Task: estimate the DFT-LDA result for tetragonal SnO (remark: doubtful).
Answer: near-Fermi-level density of states (DOS, window half-width ≈ 0.2 eV) 0.033 states/eV per atom

Task: estimate the DFT (PBE) result for the (100) surface of NaFeAs (P4/nmm) (film 5.9 angstroms in thickness) (remark: doubtful).
Answer: near-Fermi-level density of states (DOS, window half-width ≈ 0.2 eV) 1.282 states/eV per atom